LaAu₂Ge (space group P6₃/mmc) / DFT-r2SCAN / real part of the dielectric function at 633 nm: -0.70 / imaginary part of the dielectric function at 633 nm: 13
Ca₂PdGa₅ (space group Cmcm) / DFT-r2SCAN / real part of the dielectric function at 633 nm: -4.4 / imaginary part of the dielectric function at 633 nm: 25
Sc2MgPt4Al (space group P4/mmm) / DFT-r2SCAN / real part of the dielectric function at 633 nm: -8.6 / imaginary part of the dielectric function at 633 nm: 11
Na₂PdAuIn₄ (space group Amm2) / DFT-r2SCAN / real part of the dielectric function at 633 nm: -10 / imaginary part of the dielectric function at 633 nm: 19
CsK2CeBr8 (space group P2/m) / r2SCAN+rVV10 / real part of the dielectric function at 633 nm: 3.0 / imaginary part of the dielectric function at 633 nm: 2.0
Ca₂Rh₅ZnAs₂ (space group P4/mbm) / DFT-r2SCAN / real part of the dielectric function at 633 nm: -2.7 / imaginary part of the dielectric function at 633 nm: 20
Sr₂PdAlO₆ (space group I4/m) / DFT-r2SCAN / real part of the dielectric function at 633 nm: 6.5 / imaginary part of the dielectric function at 633 nm: 1.3
YCuSi (space group P-6m2) / DFT-r2SCAN / real part of the dielectric function at 633 nm: -6.4 / imaginary part of the dielectric function at 633 nm: 7.4
NiAgZn₂ (space group R-3m) / DFT-r2SCAN / real part of the dielectric function at 633 nm: -4.9 / imaginary part of the dielectric function at 633 nm: 12
AgGa₆Al₅ (space group C2/m) / DFT-r2SCAN / real part of the dielectric function at 633 nm: -31 / imaginary part of the dielectric function at 633 nm: 36
SmCo2B2 (space group I4/mmm) / DFT-r2SCAN / real part of the dielectric function at 633 nm: 1.9 / imaginary part of the dielectric function at 633 nm: 17
HfTi3Rh2 (space group P4mm) / DFT-r2SCAN / real part of the dielectric function at 633 nm: 3.6 / imaginary part of the dielectric function at 633 nm: 33